Calculated properties

Formula  Space group  Theory  Theoretical band gap [eV]
lead thiosilicate  Ama2  DSH  2.7